DFT results

r2SCAN+U run on V4LiO8 [Cc] finished: density = 4.61 g/cm³, energy above competing phases = 67 meV/atom